{"formula": "orthorhombic Er₂PbSe₄", "sg": "#62", "xc": "DFT-HSE06", "remark": "4f levels left out", "calculated min. direct gap [eV]": 2.64, "calculated band gap including spin-orbit coupling [eV]": 2.21, "calculated spin-orbit-corrected direct band-gap energy [eV]": 2.40}
{"formula": "cubic Cu₃Er₃Sb₄", "sg": "#220", "xc": "DFT-r2SCAN", "E_f [eV atom⁻¹]": -0.81}